Relaxed structures from a DFT study of these cases:
- As in place of one Ti atom 0.4 Å below the Si/Ti-terminated TiSi(210) surface; axes b < c < a
- As in place of one Ti atom 0.8 Å below the Si/Ti-terminated TiSi(210) surface; axes b < c < a
- As in place of one Ti atom 3.1 Å below the Si/Ti-terminated TiSi(210) surface; axes b < c < a
- As in place of one Ti atom 5.1 Å below the Si/Ti-terminated TiSi(210) surface; axes b < c < a

They can include metastable forms, forms that only their symmetry keeps from distorting, and reference structures, such as a clean host or a free molecule. Many lattices were held, and may come from another functional. Learned potentials proposed many of the starting structures, and made any amorphous part.

A slab (1 As, 40 Si and 39 Ti atoms), relaxed in rev-vdW-DF2 with the first 24 atoms held:
80
Lattice="10.9641 0 0 -4.5495 8.8918 0 0 0 24" pbc="T T F"
Si 2.249 3.132 5.5
Si 7.063 4.437 5.5
Si -0.026 7.578 5.5
Si 4.788 8.883 5.5
Ti 0.701 1.08 5.642
Ti 4.493 4.382 5.642
Ti -1.574 5.526 5.642
Ti 2.218 8.828 5.642
Ti 3.853 1.25 6.136
Ti 8.75 2.393 6.136
Ti 1.578 5.696 6.136
Ti 6.475 6.839 6.136
Si 6.18 2.338 6.278
Si 0.03 3.644 6.278
Si 3.905 6.785 6.278
Si -2.245 8.089 6.278
Si -0.157 1.901 7.926
Si 4.657 3.206 7.926
Si -2.432 6.347 7.926
Si 2.382 7.652 7.926
Ti 2.087 3.151 8.068
Ti 6.984 4.295 8.068
Ti -0.188 7.597 8.068
Ti 4.709 8.741 8.068
Ti 1.444 0.031 8.573
Ti 6.353 1.152 8.573
Ti -0.829 4.477 8.577
Ti 4.077 5.6 8.574
Si 3.776 1.106 8.711
Si 8.593 2.408 8.697
Si 1.497 5.561 8.697
Si 6.318 6.853 8.697
Si 8.408 0.68 10.365
Si 2.258 1.981 10.357
Si 6.136 5.125 10.366
Si -0.013 6.433 10.362
Ti -0.316 1.924 10.496
Ti 4.582 3.073 10.489
Ti -2.588 6.371 10.498
Ti 2.309 7.519 10.496
Ti 7.759 3.246 10.972
Ti 1.688 4.391 10.975
Ti 5.473 7.689 10.968
Ti -0.604 8.837 11.02
Si 6.193 1.201 11.134
Si -0.875 4.333 11.143
Si 3.924 5.649 11.144
Si -3.162 8.776 11.141
Si -0.136 0.755 12.761
Si 3.754 3.885 12.757
Si -2.401 5.224 12.759
Si 1.418 8.364 12.759
Ti 2.162 1.858 12.917
Ti -0.083 6.298 12.944
Ti 8.234 0.715 12.955
Ti 5.98 5.157 12.962
Ti 5.379 2.042 13.412
Ti -0.694 3.166 13.448
Ti 3.045 6.473 13.429
Ti -2.995 7.604 13.438
Si 7.677 3.165 13.541
Si 1.547 4.375 13.543
Si 5.363 7.58 13.528
Si 3.786 0.038 13.758
Ti -0.222 0.614 15.278
Ti 3.644 3.957 15.259
Ti -2.411 5.111 15.266
Ti 1.398 8.369 15.262
Si 1.414 2.651 15.439
Si 6.241 3.905 15.435
Si -0.879 7.171 15.391
Si 3.918 8.362 15.417
Ti 7.916 1.915 15.694
Ti 0.704 5.243 15.711
Ti 5.61 6.345 15.685
Si 5.187 1.854 16.004
Si -0.875 3.213 16.09
Si 2.99 6.299 16.114
Si -3.146 7.551 16.114
As 1.236 0.696 17.307

A slab (1 As, 40 Si and 39 Ti atoms), relaxed in rev-vdW-DF2 with the first 24 atoms held:
80
Lattice="10.9641 0 0 -4.5495 8.8918 0 0 0 24" pbc="T T F"
Si 2.249 3.132 5.5
Si 7.063 4.437 5.5
Si -0.026 7.578 5.5
Si 4.788 8.883 5.5
Ti 0.701 1.08 5.642
Ti 4.493 4.382 5.642
Ti -1.574 5.526 5.642
Ti 2.218 8.828 5.642
Ti 3.853 1.25 6.136
Ti 8.75 2.393 6.136
Ti 1.578 5.696 6.136
Ti 6.475 6.839 6.136
Si 6.18 2.338 6.278
Si 0.03 3.644 6.278
Si 3.905 6.785 6.278
Si -2.245 8.089 6.278
Si -0.157 1.901 7.926
Si 4.657 3.206 7.926
Si -2.432 6.347 7.926
Si 2.382 7.652 7.926
Ti 2.087 3.151 8.068
Ti 6.984 4.295 8.068
Ti -0.188 7.597 8.068
Ti 4.709 8.741 8.068
Ti 1.443 0.031 8.583
Ti 6.354 1.15 8.567
Ti -0.831 4.477 8.579
Ti 4.075 5.599 8.576
Si 3.775 1.109 8.711
Si 8.593 2.408 8.695
Si 1.495 5.559 8.694
Si 6.316 6.855 8.699
Si 8.412 0.68 10.362
Si 2.262 1.975 10.383
Si 6.134 5.124 10.365
Si -0.012 6.434 10.363
Ti -0.312 1.93 10.501
Ti 4.581 3.07 10.494
Ti -2.589 6.374 10.491
Ti 2.32 7.509 10.477
Ti 7.754 3.246 10.964
Ti 1.681 4.39 10.97
Ti 5.472 7.684 10.977
Ti -0.6 8.835 11.011
Si 6.197 1.195 11.121
Si -0.887 4.339 11.144
Si 3.922 5.633 11.149
Si -3.167 8.774 11.154
Si 1.468 8.327 12.723
Si -0.165 0.767 12.761
Si 3.735 3.862 12.768
Si -2.434 5.237 12.751
Ti -0.114 6.306 12.95
Ti 8.228 0.712 12.954
Ti 2.158 1.816 13.001
Ti 5.951 5.15 12.956
Ti 5.387 2.016 13.399
Ti -0.743 3.167 13.44
Ti 3.054 6.449 13.439
Si 7.65 3.165 13.526
Si 1.517 4.395 13.524
Ti -3.006 7.64 13.465
Si 5.353 7.596 13.542
Si -0.677 8.866 13.664
Ti 1.395 8.33 15.228
Ti -0.252 0.629 15.289
Ti 3.604 3.9 15.27
Ti -2.469 5.098 15.255
Si 1.182 2.852 15.362
Si 6.212 3.891 15.419
Si -0.943 7.149 15.403
Si 3.911 8.347 15.455
As 2.407 0.814 15.718
Ti 7.868 1.893 15.664
Ti 0.655 5.293 15.718
Ti 5.527 6.293 15.659
Si 5.233 1.837 16
Si 2.962 6.265 16.119
Si -3.304 7.447 16.1
Si -0.986 3.202 16.153

A slab (1 As, 40 Si and 39 Ti atoms), relaxed in rev-vdW-DF2 with the first 24 atoms held:
80
Lattice="10.9641 0 0 -4.5495 8.8918 0 0 0 24" pbc="T T F"
Si 2.249 3.132 5.5
Si 7.063 4.437 5.5
Si -0.026 7.578 5.5
Si 4.788 8.883 5.5
Ti 0.701 1.08 5.642
Ti 4.493 4.382 5.642
Ti -1.574 5.526 5.642
Ti 2.218 8.828 5.642
Ti 3.853 1.25 6.136
Ti 8.75 2.393 6.136
Ti 1.578 5.696 6.136
Ti 6.475 6.839 6.136
Si 6.18 2.338 6.278
Si 0.03 3.644 6.278
Si 3.905 6.785 6.278
Si -2.245 8.089 6.278
Si -0.157 1.901 7.926
Si 4.657 3.206 7.926
Si -2.432 6.347 7.926
Si 2.382 7.652 7.926
Ti 2.087 3.151 8.068
Ti 6.984 4.295 8.068
Ti -0.188 7.597 8.068
Ti 4.709 8.741 8.068
Ti 1.443 0.028 8.575
Ti 6.354 1.153 8.569
Ti -0.83 4.479 8.57
Ti 4.075 5.599 8.58
Si 3.774 1.114 8.696
Si 8.595 2.408 8.698
Si 1.498 5.556 8.7
Si 6.315 6.852 8.699
Si 8.415 0.675 10.361
Si 2.265 1.98 10.358
Si 6.132 5.121 10.36
Si -0.005 6.427 10.366
Ti -0.308 1.923 10.494
Ti 4.574 3.074 10.514
Ti -2.586 6.368 10.49
Ti 2.328 7.498 10.503
Ti 7.756 3.246 10.972
Ti 1.683 4.379 10.976
Ti 5.471 7.679 10.98
Ti -0.589 8.837 10.973
Si 6.202 1.199 11.13
Si -0.882 4.33 11.128
Si -3.161 8.77 11.138
Si 3.93 5.604 11.174
Si -0.134 0.778 12.756
Si -2.392 5.225 12.755
Si 1.472 8.336 12.75
Ti 8.244 0.73 12.948
Ti 2.203 1.818 12.918
Si 3.788 3.905 12.919
Ti 5.991 5.183 12.946
Ti -0.065 6.269 12.956
Ti 5.386 1.986 13.424
Ti -0.716 3.173 13.413
Ti -2.998 7.603 13.438
Si 7.666 3.165 13.532
Ti 3.073 6.494 13.452
Si 5.376 7.608 13.543
Si -0.734 8.809 13.543
Si 1.583 4.382 13.564
Ti -0.145 0.628 15.267
Si 1.408 2.738 15.334
Si 6.182 3.937 15.3
Ti -2.39 5.047 15.265
Ti 1.342 8.412 15.263
Si -0.899 7.149 15.442
Si 3.932 8.454 15.421
Ti 2.986 0.781 15.749
Ti 7.902 1.987 15.723
Ti 0.768 5.288 15.732
Ti 5.644 6.428 15.711
Si 5.32 1.86 16.143
Si -0.824 3.159 16.105
Si 3.057 6.382 16.094
Si -3.145 7.614 16.126
As 3.165 2.929 17.072

A slab (1 As, 40 Si and 39 Ti atoms), relaxed in rev-vdW-DF2 with the first 24 atoms held:
80
Lattice="10.9641 0 0 -4.5495 8.8918 0 0 0 24" pbc="T T F"
Si 2.249 3.132 5.5
Si 7.063 4.437 5.5
Si -0.026 7.578 5.5
Si 4.788 8.883 5.5
Ti 0.701 1.08 5.642
Ti 4.493 4.382 5.642
Ti -1.574 5.526 5.642
Ti 2.218 8.828 5.642
Ti 3.853 1.25 6.136
Ti 8.75 2.393 6.136
Ti 1.578 5.696 6.136
Ti 6.475 6.839 6.136
Si 6.18 2.338 6.278
Si 0.03 3.644 6.278
Si 3.905 6.785 6.278
Si -2.245 8.089 6.278
Si -0.157 1.901 7.926
Si 4.657 3.206 7.926
Si -2.432 6.347 7.926
Si 2.382 7.652 7.926
Ti 2.087 3.151 8.068
Ti 6.984 4.295 8.068
Ti -0.188 7.597 8.068
Ti 4.709 8.741 8.068
Ti 1.443 0.029 8.574
Ti 6.354 1.15 8.572
Ti -0.831 4.479 8.571
Ti 4.073 5.601 8.597
Si 3.774 1.115 8.696
Si 8.594 2.41 8.697
Si 1.497 5.557 8.696
Si 6.315 6.853 8.702
Si 8.416 0.676 10.36
Si 2.269 1.98 10.359
Si 6.127 5.123 10.36
Si -0.001 6.425 10.365
Ti -0.304 1.927 10.491
Ti 4.576 3.079 10.509
Ti -2.586 6.367 10.488
Ti 2.33 7.498 10.493
Ti 7.752 3.248 10.974
Ti 1.693 4.385 10.968
Ti 5.471 7.678 10.989
Ti -0.584 8.835 10.971
Si 6.205 1.198 11.134
Si -0.884 4.331 11.125
Si -3.158 8.77 11.134
Si 3.93 5.618 11.221
Si -0.131 0.766 12.745
Si 1.505 8.311 12.748
Si -2.388 5.236 12.755
Ti 8.254 0.738 12.945
Ti 2.203 1.82 12.917
Si 3.781 3.883 12.916
Ti 6.013 5.169 12.938
Ti -0.073 6.282 12.954
Ti 5.403 1.994 13.44
Ti -0.736 3.163 13.411
Ti -2.992 7.621 13.447
Si 7.674 3.176 13.533
Si 1.511 4.368 13.511
Si 5.377 7.593 13.549
Si -0.714 8.817 13.524
Ti 3.073 6.42 13.617
Ti 1.349 8.418 15.244
Ti -0.174 0.657 15.255
Si 1.276 2.751 15.274
Si 6.2 3.931 15.319
Ti -2.435 5.104 15.262
Si -0.93 7.202 15.425
Si 3.961 8.475 15.367
Ti 3.006 0.886 15.661
Ti 7.916 1.979 15.709
Ti 0.757 5.315 15.707
Ti 5.597 6.415 15.733
As 3.512 4.658 15.779
Si 5.374 1.821 16.1
Si -0.872 3.231 16.107
Si -3.164 7.671 16.116
Si 2.856 6.765 16.488

A slab (1 As, 40 Si and 39 Ti atoms), relaxed in rev-vdW-DF2 with the first 24 atoms held:
80
Lattice="10.9641 0 0 -4.5495 8.8918 0 0 0 24" pbc="T T F"
Si 2.249 3.132 5.5
Si 7.063 4.437 5.5
Si -0.026 7.578 5.5
Si 4.788 8.883 5.5
Ti 0.701 1.08 5.642
Ti 4.493 4.382 5.642
Ti -1.574 5.526 5.642
Ti 2.218 8.828 5.642
Ti 3.853 1.25 6.136
Ti 8.75 2.393 6.136
Ti 1.578 5.696 6.136
Ti 6.475 6.839 6.136
Si 6.18 2.338 6.278
Si 0.03 3.644 6.278
Si 3.905 6.785 6.278
Si -2.245 8.089 6.278
Si -0.157 1.901 7.926
Si 4.657 3.206 7.926
Si -2.432 6.347 7.926
Si 2.382 7.652 7.926
Ti 2.087 3.151 8.068
Ti 6.984 4.295 8.068
Ti -0.188 7.597 8.068
Ti 4.709 8.741 8.068
Ti 1.444 0.035 8.586
Ti 6.346 1.145 8.564
Ti -0.837 4.469 8.582
Ti 4.077 5.598 8.582
Si 3.769 1.113 8.69
Si 8.591 2.38 8.716
Si 1.491 5.559 8.697
Si 6.319 6.854 8.691
Si 2.276 1.991 10.372
Si 6.139 5.126 10.366
Si -0.016 6.432 10.373
Si 8.444 0.689 10.476
Ti -0.295 1.936 10.486
Ti 4.593 3.068 10.492
Ti -2.587 6.386 10.502
Ti 2.305 7.505 10.453
Ti 7.757 3.268 10.981
Ti 1.699 4.4 10.982
Ti 5.535 7.683 10.956
Ti -0.579 8.854 10.968
Si 6.226 1.208 11.136
Si -0.876 4.331 11.149
Si 3.932 5.67 11.158
Si -3.14 8.804 11.166
Si 1.411 8.283 12.701
Si -0.194 0.798 12.75
Si 3.788 3.885 12.769
Si -2.413 5.252 12.771
Ti 2.217 1.832 12.969
Ti 5.994 5.182 12.966
Ti -0.094 6.255 12.984
Ti 5.409 1.998 13.458
Ti -0.678 3.228 13.468
Ti 3.091 6.487 13.469
Ti -2.973 7.627 13.458
Si 5.429 7.599 13.546
Si 7.688 3.202 13.562
Si 1.584 4.371 13.559
Si -0.714 8.807 13.562
As 7.911 0.334 13.852
Ti -0.212 0.645 15.301
Ti 3.629 3.939 15.281
Ti -2.458 5.122 15.288
Ti 1.346 8.347 15.336
Si 1.331 2.745 15.446
Si 6.207 3.964 15.447
Si -0.941 7.19 15.461
Ti 2.972 0.85 15.703
Ti 0.687 5.282 15.707
Ti 5.61 6.426 15.699
Ti 7.887 1.943 15.762
Si 5.259 1.878 16.132
Si -0.909 3.226 16.124
Si 2.98 6.281 16.142
Si -3.174 7.664 16.123
Si 3.994 8.408 16.235

A slab (1 As, 40 Si and 39 Ti atoms), relaxed in rev-vdW-DF2 with the first 24 atoms held:
80
Lattice="10.9641 0 0 -4.5495 8.8918 0 0 0 24" pbc="T T F"
Si 2.249 3.132 5.5
Si 7.063 4.437 5.5
Si -0.026 7.578 5.5
Si 4.788 8.883 5.5
Ti 0.701 1.08 5.642
Ti 4.493 4.382 5.642
Ti -1.574 5.526 5.642
Ti 2.218 8.828 5.642
Ti 3.853 1.25 6.136
Ti 8.75 2.393 6.136
Ti 1.578 5.696 6.136
Ti 6.475 6.839 6.136
Si 6.18 2.338 6.278
Si 0.03 3.644 6.278
Si 3.905 6.785 6.278
Si -2.245 8.089 6.278
Si -0.157 1.901 7.926
Si 4.657 3.206 7.926
Si -2.432 6.347 7.926
Si 2.382 7.652 7.926
Ti 2.087 3.151 8.068
Ti 6.984 4.295 8.068
Ti -0.188 7.597 8.068
Ti 4.709 8.741 8.068
Ti 1.479 0.037 8.561
Ti 6.329 1.161 8.565
Ti -0.824 4.482 8.578
Ti 4.068 5.588 8.575
Si 3.771 1.118 8.708
Si 8.591 2.454 8.661
Si 1.5 5.554 8.71
Si 6.358 6.858 8.714
Si 8.225 0.862 10.303
Si 2.243 1.941 10.383
Si 6.119 5.119 10.378
Si -0.006 6.407 10.378
Ti -0.35 1.874 10.504
Ti 4.554 3.069 10.491
Ti -2.566 6.347 10.484
Ti 2.315 7.517 10.499
As 5.045 7.926 10.685
Ti 7.708 3.258 10.969
Ti 1.671 4.358 10.993
Ti -0.607 8.819 10.986
Si -3.207 8.728 11.143
Si 6.111 1.207 11.179
Si -0.901 4.298 11.151
Si 3.92 5.618 11.211
Si -0.128 0.761 12.808
Si 3.726 3.83 12.781
Si -2.436 5.213 12.764
Si 1.483 8.289 12.776
Ti 8.24 0.681 12.94
Ti 2.195 1.783 12.998
Ti 5.937 5.101 13.002
Ti -0.086 6.235 12.974
Ti 5.332 1.976 13.483
Ti -0.738 3.136 13.458
Si 7.637 3.127 13.547
Ti 3.051 6.397 13.515
Ti -2.994 7.59 13.485
Si 5.348 7.563 13.537
Si 1.534 4.311 13.569
Si -0.723 8.763 13.561
Ti -0.186 0.619 15.31
Ti 3.617 3.903 15.295
Ti -2.464 5.058 15.275
Ti 1.34 8.336 15.287
Si 3.929 8.338 15.444
Si 1.334 2.712 15.489
Si 6.203 3.893 15.463
Si -0.947 7.148 15.462
Ti 2.966 0.802 15.708
Ti 7.895 1.882 15.695
Ti 0.693 5.255 15.725
Ti 5.614 6.331 15.726
Si 5.268 1.81 16.142
Si -0.915 3.167 16.128
Si -3.189 7.61 16.139
Si 2.987 6.263 16.169
